Calculated properties

OsGe2 (C2/m) by DFT-LDA → average volume per atom 15 Å^3/atom
CuHf₃O₂₄V₈ (P1̄, triclinic) by HSE06 hybrid DFT → average volume per atom 13 Å^3/atom
CdAl2Te4 (Pc) by HSE06 with spin-orbit coupling where it matters, at 300 K → hole density-of-states effective mass (HSE06) 0.69 mₑ
PaVSiO7 (P213) by r2SCAN meta-GGA → heat of formation -3.1 eV per atom
Ba₄CrFe₃O₃₂S₈ (P1, triclinic) by r2SCAN+U → heat of formation -2.0 eV per atom
ErSnTe (P4/nmm, tetragonal) by r2SCAN meta-GGA → weighted surface energy of the Wulff shape 0.51 J m-2, largest {hkl} Wulff area fraction 40 %, flatness of the equilibrium crystal shape 1.56, elongation of the equilibrium crystal shape 1, ECS sphericity 0.91, formation energy of a 5-nanometer particle -0.942 eV per atom
AcAlO₆SrTi (F4̄3m, cubic), Auᵢ defect by r2SCAN, against HSE06's band edges → donor ionization energy 0.82 eV, acceptor level position above E_v 3.68 eV, deepest defect level measured from the nearest band edge 2.25 eV
Ta6Nb5V3B8C8 (Cm) by r2SCAN meta-GGA → magnetic moment per atom 0.0 μB/atom
GeMn₄P (Pnma, orthorhombic), (101)-oriented surface by r2SCAN meta-GGA → surface energy γ 1.5 J m-2
I₉Rb₃Rh₂ (P6₃/m, hexagonal) by HSE06 hybrid DFT → calculated minimum vertical gap between the valence and conduction bands 1.75 eV, calculated energy gap including spin-orbit interaction 1.47 eV
alpha-Ge₃N₄ by HSE06 hybrid DFT → heat of formation -0.1 eV per atom; vs experiment: Ge3N4 (phase not stated): formation enthalpy = -65.3 kJ/mol (298 K)
B₂Fe₅Si (I4/mcm, tetragonal), (211)-oriented surface by r2SCAN meta-GGA → surface energy γ 2.5 J m-2
ZnPd(BO3)2 (R-3), (0001) surface by HSE06, as a correction to r2SCAN+rVV10 (remark: about 1.8 eV more on a face of like energy) → ionization energy (HSE06) 7.25 eV, HSE06 electron affinity of the most stable surface 3.92 eV
N₃₂Sr₁₅Ti₁₆ (P4mm, tetragonal) by DFT (PBEsol) → G-modulus 47 GPa, modulus of elasticity 125 GPa
Ti2Nb4N3Cl6 (C2/m), scheme: MBD-FI, parts: layers by HSE06+TS (on r2SCAN+D4's structures) → exfoliation energy from HSE06 with the Tkatchenko–Scheffler correction 32.0 meV/Å^2
GaOTh (Cmcm, orthorhombic) by DFT (PBEsol) → volumetric mass density 9.46 g cm⁻³, E_hull (compound itself excluded from the hull) 163 meV atom⁻¹, density of states at the Fermi energy 0.53 per eV per atom
B₂Mo₂Sn (I4̄m2, tetragonal) by r2SCAN meta-GGA → magnetic moment per atom 0.0 μB/atom
alpha-Zr (P63/mmc), (11-23) surface by r2SCAN meta-GGA → surface energy γ 1.9 J m-2; vs experiment: Zr (α (hcp), P63/mmc): mean surface energy = 1.9 J/m²
Mn₄Po₃Se (I4̄2m, tetragonal) by r2SCAN meta-GGA → volumetric mass density 6.04 g cm⁻³, E_hull (compound itself excluded from the hull) 11 meV atom⁻¹, cohesive energy (E_coh) 3.20 eV per atom
CuK₂NbOTe₃ (P2₁/c, monoclinic) by HSE06 hybrid DFT → calculated band gap 2.1 eV
N₂PoZr₂ (P3̄m1, trigonal) by r2SCAN+rVV10 → G-modulus 68 GPa, modulus of elasticity 174 GPa
O₇Pa₂Yb₂ (Fd3̄m, cubic) by r2SCAN meta-GGA (remark: the magnetic order is undecided) → maximum atomic magnetic moment μ_max 0.52 Bohr magnetons, volume magnetization μ_0M 0.15 T, absolute spin polarisation at the Fermi level 100 %, energy of the lowest non-ferromagnetic order relative to the ferromagnetic state 2 meV per magnetic atom
ordered Ga₀.₇₅Al₁.₂₅O₃ (Cm, monoclinic), (100)-oriented surface by r2SCAN meta-GGA → surface energy γ 0.8 J m-2
Ca₂O₃Sr (I4/mmm, tetragonal) by r2SCAN meta-GGA → heat of formation -3.1 eV per atom